Calculations on trigonal MgZn$_2$As$_2$ (magnesium zinc arsenide) in P$\bar{3}$m1 with HSE06 yield a ΔE$_f$ of -0.43 eV/atom.
Calculations on monoclinic K$_3$MoO$_5$ (potassium molybdenum oxide) in C2/c with r2SCAN+U yield a ΔE$_f$ of -1.90 eV/atom.
Calculations on monoclinic RaAgAuGeS$_4$ in P2$_1$ with r²SCAN yield a ΔE$_f$ of -0.88 eV/atom.
Calculations on triclinic Zn$_{18}$GaZr$_{20}$N$_{40}$ (zinc gallium zirconium nitride) in P1 with r²SCAN yield a ΔE$_f$ of -1.11 eV/atom.
Calculations on hexagonal Ba$_2$Th$_3$CSb$_3$ in P6$_3$/mcm with r²SCAN yield a ΔE$_f$ of -0.90 eV/atom.
Calculations on tetragonal Hf$_4$AuH$_3$ (hafnium gold hydride) in P$\bar{4}$m2 with r²SCAN yield a ΔE$_f$ of -0.45 eV/atom.
Calculations on monoclinic La$_{11}$Ni$_8$Sb$_{11}$ (lanthanum nickel antimonide) in C2 with r2SCAN+rVV10 yield a ΔE$_f$ of -1.07 eV/atom.
With r2SCAN+U+rVV10, we obtain for triclinic Mn$_{13}$(As$_3$O$_6$)$_4$(OH)$_{14}$ in P$\bar{1}$ a ΔE$_f$ of -1.53 eV/atom.